| crystal | system | theory | remark | result |
|---|---|---|---|---|
| sapphire (Al₂O₃) | B-for-Al substitution (B_Al) | DD-RSH-CAM | the carriers may be the host's own; a charge may not be stable; a further charge may be stable | highest stable charge state 3 e |
| (2×1) Si(100) with one hydrogen atom chemisorbed on each atom of the surface dimers | etch step (*Si)2(*SiH)SiH + F2(g) → (*Si)(*SiH)SiHF + *SiF (F2 breaking the Si-Si back bond; biaxially strained by -2%), 1.14 nm² cell | r2SCAN+rVV10 | - | ΔE_ZPE for forming the product from the separated reactants 0.07 eV |
| the aqueous cleavage of the Hf-O bond of Hf(OSiH3)2(OH)-OSiH3 (a cluster model of a silicate of Hf) by water | 3 further explicit waters, in pure water, hydrolysis | ωB97M-V/SMD//B3LYP-D4 | this method missed its lab check; includes the metal's uptake of water; the metal may hold too few waters; forms with a further bridge, which can be much lower, were left out | electronic energy of the reactant complex relative to the isolated reactants -109.3 kJ mol⁻¹; electronic energy change from isolated reactants to the transition state for hafnium–oxygen bond cleavage -52.6 kJ mol⁻¹; ΔE_elec of the product complex vs. separated reactants -76.0 kJ mol⁻¹ |
| clean h-La₂O₃(0001) surface | C atom (bonded to H and 2 C; one of 3 alike) of intact adsorbed aniline, coverage 0.83 per nm² | PBEsol ΔSCF on r2SCAN+rVV10 geometries | its lab check passed, but had no case like this; a little less sure, as it converged slowly | C 1s core ionization energy (relative to the vacuum level of the surface with no adsorbate, calibrated using one experimental peak) 289.49 eV |
| clean β-Ga₂O₃(010) surface | etch step (*F)(*O)2(*OH)GaF2 → the surface without it + GaF3(g) (GaF3 leaving; once the site has reacted with 3 HF), 1.37 nm² cell | r2SCAN+rVV10 | not checked against measurements; it's only for a move to another site; the saddle may be that of another motion; the surface is metastable, as it has a lower form | energy barrier 1.99 eV; reverse barrier from the adsorbed products 1.16 eV |
| Ru(0001)-p(2×2)-O (θ = 1/4, hcp sites) | C atom (bonded to 2 H, N and C; C-N 1.47 Å, C-C 1.52 Å; one of 2 alike) of intact adsorbed SiH2(NEt2)2, coverage 0.57 per nm² | RPBE ΔSCF on r2SCAN+rVV10 geometries | its lab check passed, but had no case like this; partly dissociated, with a bond stretched by over 18%; at best metastable, as a reacted form is lower; a bond of the surface opens | BE(C 1s) relative to the Fermi edge with single-line experimental calibration 285.49 eV |
| amorphous ternary oxide containing gallium and zinc in a mole ratio of 1 to 1 | Ga atom (bonded to 4 O and 1 H; to 4 O without the defect; 1.86 Å from the defect) at an O vacancy holding one H (charge +1; as H on metal; the missing O was bonded to 2 Ga and 1 Zn; nearest metals Ga at 1.8 Å, Ga at 1.9 Å, Zn at 2.6 Å, Zn at 2.9 Å and Ga at 3.3 Å) | DFT (r2SCAN) | such values missed their lab check; a learned potential made the glass | C_Q(⁷¹Ga) -21.9 MHz; electric-field-gradient (EFG) asymmetry η 0.52 |
| amorphous In-Ga-Zn oxide (In:Ga:Zn = 2:1:3) | O atom (of a hydroxyl; neighbours Zn at 1.94 Å (which has 4 O), Zn at 2.08 Å (4 O); H at 0.971 Å; 0.97 Å from the defect) at an O vacancy holding two H (charge +2; as one H on metal and a hydroxyl; the missing O was bonded to 4 In; nearest metals In at 2.2 Å, In at 2.2 Å, In at 2.5 Å, Zn at 3.0 Å and In at 3.1 Å) | DFT (r2SCAN) | not checked against measurements; a learned potential made the glass; includes a lasting rearrangement of the glass; without the cell's charged background, about 0.2 eV higher per unit of positive charge; with the core hole its sign may differ | ΔE_B(O 1s, initial state) with respect to the pristine-film O average 0.55 eV; initial-state O 1s core-level shift (CLS) from the same atom's binding energy in the pristine structure 1.08 eV |
| tetragonal perovskite PbTiO₃ | Au-for-Pb substitution (Au_Pb) | hybrid DFT (HSE06) | spin-orbit coupling matters here, and is left out; less sure for a partly filled d or f shell; the host's gap is unsure | (+/-) transition level above the valence band 1.31 eV; (+/-) transition level below the conduction band 1.80 eV |
| 4-atom Mg nanocluster on ML h-BN | lowest form found, unreacted with the surface | HSE06+D3(BJ)//r2SCAN+rVV10 | the same calculation in r2SCAN+rVV10 missed its lab check; a larger cell may hold a lower, longer shape | energy released per atom when isolated adatoms aggregate into the cluster (positive if exothermic) 0.24 eV; per-atom atomization energy of the supported cluster, to free atoms and the bare surface 0.51 eV; energy required to break up into separate 2- and 2-atom clusters on the surface 0.62 eV |
| gas-phase oxygen transfer Ir(hfac)(CO) + N2O → IrO(hfac)(CO) + N2 | hfac: hexafluoroacetylacetonate | ωB97X-D3(BJ) | - | new Ir–O bond length in the first product 1.77 angstrom; Mayer bond index for the Ir-O bond formed in the first product 1.70; Hirshfeld charge of Ir in the first product 0.25 e |
| Mo(110) with no preadsorbed species | band of the in-plane vibration of H bonded to three Mo (mixed with the up-and-down vibration of H bonded to three Mo; 2 modes per cell) at the reacting site after the step SiH4 → SiH3* + H*, 1.1 nm² cell | DFT-PBEsol | such values missed their lab check in r2SCAN+rVV10; the product may have lower forms | mean harmonic wavenumber weighted by IR intensity 775 cm-1 |